Computed values

ordered PbS0.5Se0.5, two-dimensional crystal
functional: PBE
lowest optical phonon frequency at Γ (imaginary shown as negative): 30.05 1/cm

Ge1 Si2 in C2/m, under biaxial strain of +3% in the (001) plane, other dimensions fixed
functional: PBEsol
lowest optical phonon frequency at Γ (imaginary shown as negative): 102.7 1/cm